{"formula": "amorphous HfO2 with 6.7 OH/nm²", "case": "reaction O-H* + AlMe2(OiPr) → O-AlMe2* + iPrOH (AlMe2(OiPr) = isopropoxodimethylaluminium), 1.19 nm² periodic slab model", "xc": "HSE06-D3(BJ)//r2SCAN+rVV10", "remark": "not checked against measurements; one patch of a glass that a learned potential made", "reaction energy from the separated reactants to the adsorbed products [eV]": -2.36, "reaction energy between isolated reactants and isolated products [eV]": -1.83, "desorption energy E_des of the gas-phase product [eV]": 0.53}